[mBEEF] AlRh2Ta (I4/mmm, No. 139): density of states within about 0.2 eV of the Fermi energy = 0.391 states/eV per atom, mean magnitude of the group velocity on the Fermi surface = 3.585 10⁵ m/s
[r2SCAN-L] BaCa2Sn (Cmcm, No. 63): density of states within about 0.2 eV of the Fermi energy = 0.410 states/eV per atom
[r2SCAN] InPt2Sc3 (P4/mmm, No. 123): density of states within about 0.2 eV of the Fermi energy = 0.576 states/eV per atom
[PBEsol] EuC2 (I4/mmm): density of states within about 0.2 eV of the Fermi energy = 2.183 states/eV per atom, mean magnitude of the group velocity on the Fermi surface = 0.706 10⁵ m/s, spin polarisation in the vicinity of the Fermi level = 94.29 %, maximum atom-resolved spin moment = 6.489 Bohr magnetons